Calculated properties

When MgIn8Sn2 (space group C2/m) is calculated with r²SCAN, the nearest neighbours (In–In) is 2.93 Å, the nearest neighbours (In–Sn) is 2.99 Å and the nearest neighbours (Mg–In) is 3.02 Å.